DFT results

Formula  Space group  System  Functional  Result
Be2ZnSe3  P3m1  -  DFT-r2SCAN  bulk modulus 74 GPa
MnTiO3  Pnma  -  r²SCAN+U with independent particles and r²SCAN+U's gap  spread of the onset of absorption between polarisations 0.04 eV; electronic permittivity by independent particles 6.29; absorption coefficient at 589 nm 0.33 per μm; limiting solar efficiency of a film 50 nm thick 10.8 %
Bi4Ti3O12  I-43d  -  DFT-r2SCAN  bulk modulus 44 GPa
CsGaTe2  C2/c  -  r²SCAN+rVV10  calculated least direct gap 1.84 eV
Hf6MgN8  Fm-3m  -  DFT-r2SCAN  contrast of the reflectance between polarisations at 633 nm 0 points; mean ε2 of the transitions between bands from 800 to 2500 nm 0.1; mean absorption of a small sphere in water from 700 to 1350 nm 34.0 μm² per μm³; mean absorption of a small sphere in water from 400 to 700 nm 6.0 μm² per μm³
GeSeS  Pmmn  -  r²SCAN+D4  bulk modulus 31 GPa
GaZnLi2  P-43m  (111) face  DFT-r2SCAN  surface energy 0.81 J/m2
BaAu2SnTe4  P-421c  -  Boltzmann equation in the hybrid HSE06  share of the lattice thermal conductivity that is tunnelling between modes at 300 K by the Boltzmann equation in HSE06 32.47 %; ratio of the best direction's lattice thermal conductivity to the worst's at 300 K by the Boltzmann equation in HSE06 2.02; lattice thermal conductivity in its worst direction at 300 K by the Boltzmann equation in HSE06 0.17 W/(m K); mean width of the phonons, as a share of their frequency, at 300 K by the Boltzmann equation in HSE06 4.52 %; mean lattice thermal conductivity in HSE06 at 300 K 0.28 W/(m K)